crystal, symmetry, system, method, Bader charge on K for defect charge state q = +1 [e]
ZnInGaO4, R3m, interstitial K, r²SCAN, 0.70